DFT results

amorphous mixed oxide of indium, gallium and zinc in the atomic proportions 1:1:2, Zn atom (neighbours O at 2.02, 2.10, 2.15 and 2.27 Å; H at 1.69 Å; nearest metal In at 3.01 Å; 1.69 Å from the defect) at an O vacancy holding two H (charge 0; as two H on metals; the missing O was bonded to 1 In and 3 Zn; nearest metals Zn at 1.8 Å, In at 2.1 Å, Zn at 2.1 Å, Zn at 2.6 Å and Zn at 3.5 Å)
functional: HSE06 ΔSCF on r2SCAN geometries
remark: not checked against measurements; a learned potential made the glass
core-level Zn 2p binding-energy shift (relative to its element's mean in the defect-free film): 0.30 eV

low-density a-InGaZnO4 model with ρ = 4.75 g·cm⁻³, Zn atom (neighbours O at 1.90, 1.94, 1.95 and 2.25 Å; nearest metal Ga at 3.06 Å; 2.4 Å from the defect) at interstitial H (charge +1; as a hydroxyl; nearest metals Zn at 2.4 Å, Zn at 2.4 Å, Ga at 2.7 Å, In at 2.9 Å and Zn at 3.4 Å)
functional: r2SCAN ΔSCF
remark: not checked against measurements; a learned potential made the glass; without the cell's charged background, about 0.2 eV higher per unit of positive charge
core-level Zn 2p binding-energy shift (relative to its element's mean in the defect-free film): 0.20 eV

indium zinc oxide (amorphous, 1 In per 5 Zn), Zn atom (neighbours O at 1.92, 1.98 and 2.00 Å; H at 1.71 Å; nearest metal Zn at 2.85 Å; 1.71 Å from the defect) at an O vacancy holding one H (charge +1; as H on metal; the missing O was bonded to 4 Zn; nearest metals Zn at 1.8 Å, Zn at 1.8 Å, Zn at 2.4 Å, Zn at 2.9 Å and Zn at 3.1 Å)
functional: r2SCAN ΔSCF
remark: not checked against measurements; a learned potential made the glass; without the cell's charged background, about 0.2 eV higher per unit of positive charge
core-level Zn 2p binding-energy shift (relative to its element's mean in the defect-free film): 0.03 eV

amorphous mixed oxide of indium, gallium and zinc in the atomic proportions 1:4:1, Zn atom (neighbours O at 1.95, 2.02, 2.03, 2.10 and 2.33 Å; nearest metal Ga at 2.80 Å), no defects, quench #2
functional: LAK ΔSCF on r2SCAN geometries
remark: not checked against measurements; a learned potential made the glass
core-level Zn 2p binding-energy shift (relative to its element's mean in the defect-free film): 0.11 eV

amorphous In-Zn oxide (In:Zn = 1:3), Zn atom (neighbours O at 1.89, 1.98, 2.00 and 2.03 Å; nearest metal Zn at 2.61 Å), defect-free, quenched sample 2
functional: HSE06 ΔSCF on r2SCAN geometries
remark: not checked against measurements; a learned potential made the glass
core-level Zn 2p binding-energy shift (relative to its element's mean in the defect-free film): 0.05 eV

amorphous In-Ga-Zn oxide (In:Ga:Zn = 1:1:4), Zn atom (neighbours O at 2.00, 2.02 and 2.03 Å; H at 1.64 Å; nearest metal Zn at 3.08 Å; 1.64 Å from the defect) at interstitial H (charge -1; as H on metal; nearest metals Zn at 1.6 Å, Zn at 1.8 Å, In at 2.9 Å, Zn at 3.0 Å and In at 3.3 Å)
functional: LAK ΔSCF on r2SCAN geometries
remark: not checked against measurements; a learned potential made the glass; usually not the lowest form at this charge; without the cell's charged background, about 0.2 eV higher per unit of positive charge
core-level Zn 2p binding-energy shift (relative to its element's mean in the defect-free film): 0.32 eV

amorphous mixed oxide of indium, gallium and zinc in the atomic proportions 2:1:2, Zn atom (neighbours O at 1.88, 1.92, 2.07 and 2.17 Å; nearest metal In at 2.89 Å), no defects, quench #1
functional: r2SCAN ΔSCF
remark: not checked against measurements; a learned potential made the glass
core-level Zn 2p binding-energy shift (relative to its element's mean in the defect-free film): -0.05 eV

amorphous In-Ga-Zn oxide (In:Ga:Zn = 1:2:1), Zn atom (neighbours O at 1.90, 1.95, 2.06 and 2.08 Å; nearest metal Ga at 2.73 Å), defect-free, quenched sample 4
functional: LAK ΔSCF on r2SCAN geometries
remark: not checked against measurements; a learned potential made the glass
core-level Zn 2p binding-energy shift (relative to its element's mean in the defect-free film): 0.19 eV